Simulation summary

BEEF-vdW, on RPBE's structures run on L12 LaPd3 (Pm-3m), (111) surface finished: O adsorption energy (BEEF-vdW) = 0.10 eV, ΔE_OOH* (BEEF-vdW) = 2.38 eV, ΔΔE_ads(O − OOH) from DFT with BEEF-vdW = -2.28 eV
BEEF-vdW, on RPBE's structures run on (010) Y5Ge6 surface (Cmmm, no. 65) finished: O adsorption energy (BEEF-vdW) = -1.71 eV
BEEF-vdW, on RPBE's structures run on TaGa2 (Cmmm), (311) surface, slab: large finished: O adsorption energy (BEEF-vdW) = -1.18 eV
BEEF-vdW, on RPBE's structures run on (001) LiIrSn4 surface (I4/mcm, no. 140), slab: large finished: O adsorption energy (BEEF-vdW) = 0.234 eV
BEEF-vdW, on RPBE's structures run on (130) Zr3AlN surface (Cmcm, no. 63) finished: O adsorption energy (BEEF-vdW) = -3.03 eV
BEEF-vdW, on RPBE's structures run on (110) Co2InSn surface (Fm-3m, no. 225) finished: O adsorption energy (BEEF-vdW) = 0.06 eV
BEEF-vdW, on RPBE's structures run on (11-21) Ti2Ge surface (P-62m, no. 189) finished: O adsorption energy (BEEF-vdW) = -3.65 eV
BEEF-vdW, on RPBE's structures run on HfTaC2 (R-3m), (10-14) surface finished: O adsorption energy (BEEF-vdW) = -0.01 eV